compound & space group & case & theory & remark & result & measured \\
\hline
La3As4 & I-43d & - & GGA-PBEsol & - & magnetic moment 0.0 Bohr magnetons per atom & - \\
Zr2YB5H & R-3m, rhombohedral & - & r²SCAN & - & magnetic moment 0.0 Bohr magnetons per atom & - \\
AlSrKH6 & F-43m, cubic & - & r²SCAN & the crystal is unstable & H2 release energy 0.68 eV per molecule & - \\
PaB4H16 & I-42m, tetragonal & - & r2SCAN+rVV10 & - & V/N 7 Å^3/atom & - \\
BiAuCsAs & C222_1, orthorhombic & - & r2SCAN+rVV10 & - & V/N 33 Å^3/atom & - \\
GaBaSiH & P3m1, trigonal & - & HSE & - & calculated E_g^dir 1.54 eV & - \\
ReCr5B3 & Ima2, orthorhombic & - & r²SCAN & - & V/N 10 Å^3/atom & - \\
Ni2O5P & I4_1/amd, tetragonal & - & r2SCAN+U & - & theoretical density 4.54 g/cm³; electronic DOS g(E_F) 0.20 per eV per atom & - \\
rock-salt EuSe & Fm-3m & - & HSE & - & magnetic moment 3.5 Bohr magnetons per atom & saturation moment per atom 3.5 μB (rock salt, 0 K, saturation magnetisation) \\
FeMnAcBaO6 & F-43m, cubic & double counting: following, kelvin: 600 & PBEsol+DMFT at 600 K, paramagnetic & - & paramagnetic DMFT band gap 1.6 eV; DMFT long-time local moment along one axis in the paramagnetic state, maximum over sites 4.6 μ_B; largest DMFT instantaneous on-site magnetic moment (z component) 4.62 μ_B & - \\
Mn3O6H2 & C2, monoclinic & - & r2SCAN+U & - & bulk modulus B_0 155 GPa & - \\
Sn2MgF6 & Pnnm, orthorhombic & - & GGA-PBE & - & magnetic moment 0.0 Bohr magnetons per atom & - \\
CrLiK2F6 & P4/mmm, tetragonal & - & r2SCAN+U & - & V/N 13 Å^3/atom & - \\
K3Cu3MnF12 & C2/c & - & r²SCAN & - & maximum altermagnetic splitting ΔE_max 0.24 eV; mean altermagnetic spin-splitting energy ⟨ΔE⟩ 0.066 eV; energy by which the lowest altermagnetic ordering is favored over its best non-AM competitor 10.4 meV per magnetic atom & - \\
Zn11Ta4 & I4/mmm, tetragonal & treated as non-magnetic & r²SCAN & - & V/N 15 Å^3/atom & - \\
K2CrCl4 & Cmce & - & GGA-PBE & - & V/N 28 Å^3/atom & - \\
NiCu2O3 & C2/c, monoclinic & - & r²SCAN & - & largest atomic magnetic moment 1.53 μ_B; μ_0M_s 0.00 T & - \\
ZnNa3H5 & I4/mcm, tetragonal & - & r²SCAN & - & E_form -0.2 eV/atom & - \\
CsBi2CuS4 & Cmc21 & gap: HSE06, wavelength: 589, thickness: 500 & r2SCAN+rVV10 with independent particles and HSE06's gap, at long wavelengths & - & long-wavelength refractive index (IPA) 3.19; independent-particle birefringence Δn in the long-wavelength limit 0.215 & - \\
Rb2ZnF4 & Pbam & - & r2SCAN+rVV10 & - & magnetic moment 0.0 Bohr magnetons per atom & - \\
In2FeZr6 & P-62m, hexagonal & - & BEEF-vdW & - & V/N 22 Å^3/atom & - \\
YBH4Br2 & Imm2, orthorhombic & - & r2SCAN+rVV10 & - & E_form -0.9 eV/atom & - \\
Mg2Ag2TeO6 & C2/m, monoclinic & - & r²SCAN & - & calculated electronic band gap 1.6 eV & - \\
Sc2NiGe & Pmn21 & - & GGA-PBE & - & V/N 18 Å^3/atom & - \\
CoBaSiO4 & R3, rhombohedral & - & r2SCAN+U & - & V/N 16 Å^3/atom & - \\
Tl2LiNaSe4 & I-4, tetragonal & - & r2SCAN+rVV10 & - & theoretical density 5.36 g/cm³; E_hull (compound itself excluded from the hull) 32 meV atom⁻¹; cohesive energy (E_coh) 2.96 eV/atom & - \\
PtNiO3 & R3c, rhombohedral & - & a study of an altermagnet's splitting in HSE06 (with r2SCAN+U's k-mesh correction) & from a coarse k-mesh & average altermagnetic spin splitting (HSE06) 0.024 eV & - \\
CoPS & P2_1/c, monoclinic & treated as non-magnetic & r²SCAN & - & V/N 13 Å^3/atom & - \\
Ti2HfO6 & C2/m, monoclinic & - & r2SCANh & - & E_form -3.3 eV/atom & - \\
BaCs4Br6 & R-3c, rhombohedral & - & r2SCAN+rVV10 & - & E_form -2.2 eV/atom & - \\
Cu3Sr2O6 & C2/m, monoclinic & - & GGA-PBE & - & magnetic moment 0.0 Bohr magnetons per atom & - \\
MgGa2O(BO3)2 & C2 & - & HSE & - & magnetic moment 0.0 Bohr magnetons per atom & - \\